Computed values

When Au replacing Ru in LaRuSi₂ in P2₁/m (1 in every 8 substituted) is calculated with LDA (remark: doubtful: it includes the strain energy of another functional's geometry), the substitution energy E_sub is 0.82 eV. When the (110) surface plane of HfPd₂Au in P4/mmm (9.7 Å thin film) is calculated with r2SCAN, the work function Φ is 4.54 eV. We ran PBEsol on a neutral F vacancy in a sheet of CuF3 (32-atom cell) (remark: doubtful) and found that its CBM depth below vacuum is 8.63 eV. When Zr₂O in P4₂/mnm is calculated with MS-B86bl, the cell volume per atom is 16.1 A^3/atom. We ran rev-vdW-DF2 on the (100) surface plane of CaScPt₂Al in I4̄m2 (8.3 Å thin film) (remark: doubtful: it includes the strain energy of another functional's geometry) and found that its specific surface energy is 1.31 J/m^2. We ran rev-vdW-DF2 on ordered PtTe₀.₁₂₅Se₀.₈₇₅ in R3m and found that its density of states N(E) averaged over approximately EF ± 0.4 eV is 0.517 states/eV per atom and its mixing enthalpy with respect to R3̄m PtTe and R3̄m PtSe is -0.168 meV atom⁻¹. We ran r2SCAN on the (100) surface of Y2Rh2Zn in C2/c (9.5 Å film) and found that its density of states N(E) averaged over approximately EF ± 0.2 eV is 0.621 states/eV per atom. When Pd3AgZn in C2/m is calculated with r2SCAN, the density of states N(E) averaged over approximately EF ± 0.4 eV is 0.388 states/eV per atom.